| Formula | Case | Method | Remark | Initial-state O 1s binding-energy shift (relative to its element's mean in the defect-free film) [eV] | Initial-state O 1s binding-energy shift (relative to the same atom without the defect) [eV] |
|---|---|---|---|---|---|
| amorphous InGaZnO4 (cooled at 3 K/ps) | O atom (bonded to 1 In, 1 Ga and 2 Zn; 3.61 Å from the defect) at an O vacancy holding one H (charge +1; as H on metal; the missing O was bonded to 1 In, 1 Ga and 2 Zn; nearest metals Zn at 1.7 Å, Zn at 1.8 Å, Ga at 2.1 Å, In at 3.0 Å and Zn at 3.2 Å) | r²SCAN | not checked against measurements; a learned potential made the glass; includes a lasting rearrangement of the glass; without the cell's charged background, about 0.2 eV higher per unit of positive charge; with the core hole its sign may differ | 0.33 | -0.05 |
| amorphous gallium zinc oxide with an atomic Ga:Zn ratio of 1:1 | O atom (bonded to 2 Ga and 2 Zn; to 2 Ga and 1 Zn without the defect; 3.07 Å from the defect) at an O vacancy (charge +2; the missing O was bonded to 2 Ga and 1 Zn; nearest metals Ga at 1.9 Å, Ga at 2.0 Å, Zn at 2.2 Å, Zn at 3.1 Å and Ga at 3.2 Å) | r²SCAN | not checked against measurements; a learned potential made the glass; without the cell's charged background, about 0.2 eV higher per unit of positive charge; with the core hole its sign may differ | 0.88 | 0.33 |